Calculated properties

Bi4Hg3MgBa2 (space group #115) | r²SCAN+rVV10 | magnetic moment: 0.00 μB/atom